Computed values

Q: What does r²SCAN give for orthorhombic CoNi₃ [Pmm2]?
A: The cobalt 3d occupation number per atom is 7.7, the occupied Co 3d band center relative to the Fermi level is -3.09 eV, the nickel 3d occupation number per atom is 8.8 and the occupied Ni 3d band center relative to the Fermi level is -2.47 eV.

Q: What does r²SCAN give for monoclinic Ca₂InRhO₆ [P2₁/c]?
A: The oxygen 2p occupation number per atom is 5.0 and the O 2p-band center vs. VBM (occupied states) is -2.80 eV.

Task: estimate the r2SCAN+rVV10 result for rhombohedral Cs₂TlCl₃ [R3̄c].
Answer: cesium 5p occupation number per atom 6.0, Cs 5p-band center vs. VBM (occupied states) -7.00 eV, thallium 6s occupation number per atom 1.9, Tl 6s-band center vs. VBM (occupied states) -3.57 eV, thallium 6p occupation number per atom 0.7 and chlorine 3p occupation number per atom 5.7

Task: estimate the r2SCAN+U+rVV10 result for orthorhombic Cs₂RbTiBr₆ [Pmmn].
Answer: bromine 4p occupation number per atom 5.6 and Br 4p-band center vs. VBM (occupied states) -2.28 eV

Task: estimate the r2SCAN+U+rVV10 result for monoclinic AgCuBr₃ [C2/c].
Answer: silver 4d occupation number per atom 9.7, occupied Ag 4d band center relative to the Fermi level -3.07 eV, copper 3d occupation number per atom 9.7, occupied Cu 3d band center relative to the Fermi level -2.24 eV, bromine 4p occupation number per atom 5.4 and occupied Br 4p band center relative to the Fermi level -2.67 eV

Q: What does r²SCAN give for La2CuAu3 [Fmmm]?
A: The lanthanum 5d occupation number per atom is 2.2, the occupied La 5d band center relative to the Fermi level is -2.66 eV, the lanthanum 4f occupation number per atom is 0.2, the occupied La 4f band center relative to the Fermi level is -2.27 eV, the copper 3d occupation number per atom is 9.7 and the occupied Cu 3d band center relative to the Fermi level is -2.70 eV.

Task: estimate the r2SCAN+rVV10 result for rhombohedral CaGa₂Bi₂ [R3̄m].
Answer: gallium 4s occupation number per atom 1.2, occupied Ga 4s band center relative to the Fermi level -6.87 eV, gallium 4p occupation number per atom 1.9, bismuth 6s occupation number per atom 1.6, occupied Bi 6s band center relative to the Fermi level -11.52 eV and bismuth 6p occupation number per atom 3.8

Q: What does r²SCAN give for monoclinic LiAg₄Cl₇ [Cm]?
A: The silver 4d occupation number per atom is 9.7, the occupied Ag 4d band center relative to the Fermi level is -2.77 eV, the chlorine 3p occupation number per atom is 5.5 and the occupied Cl 3p band center relative to the Fermi level is -2.78 eV.

Q: What does r2SCAN+rVV10 give for tetragonal Ag₂MgSiSe₄ [I4̄2m]?
A: The silver 4d occupation number per atom is 9.9, the Ag 4d-band center vs. VBM (occupied states) is -3.30 eV, the silicon 3p occupation number per atom is 2.2, the selenium 4p occupation number per atom is 4.9 and the Se 4p-band center vs. VBM (occupied states) is -2.97 eV.

Q: What does r2SCAN+rVV10 give for triclinic C₆H₁₁I₃N₂ [P1̄]?
A: The iodine 5p occupation number per atom is 5.2 and the I 5p-band center vs. VBM (occupied states) is -1.23 eV.

Task: estimate the r²SCAN result for monoclinic Ca₂SnMoO₆ [P2₁/c].
Answer: tin 5s occupation number per atom 0.6, Sn 5s-band center vs. VBM (occupied states) -8.90 eV, tin 5p occupation number per atom 0.9, Sn 5p-band center vs. VBM (occupied states) -6.40 eV, molybdenum 4d occupation number per atom 3.8 and Mo 4d-band center vs. VBM (occupied states) -3.99 eV

Task: estimate the r2SCAN+rVV10 result for monoclinic SrPtAuBi₂ [P2₁/m].
Answer: platinum 5d occupation number per atom 9.2, occupied Pt 5d band center relative to the Fermi level -3.34 eV, gold 5d occupation number per atom 9.7, occupied Au 5d band center relative to the Fermi level -4.66 eV, bismuth 6s occupation number per atom 1.8 and occupied Bi 6s band center relative to the Fermi level -11.20 eV